{"formula": "NaLaAuP", "sg": "F-43m, No. 216", "xc": "WC", "formation energy per atom [eV/atom]": -0.7}
{"formula": "ScAl2GaN4", "sg": "Pmm2, No. 25", "xc": "PBEsol", "formation energy per atom [eV/atom]": -1.2}
{"formula": "CsZn4P3", "sg": "R-3m, No. 166", "xc": "PET-OMat-S+D3(BJ) (machine-learned potential)", "formation energy per atom [eV/atom]": -0.3}
{"formula": "Cd3S2Se", "sg": "Imm2, No. 44", "xc": "SCAN", "remark": "doubtful: it includes the strain energy of another functional's geometry", "formation energy per atom [eV/atom]": -0.7}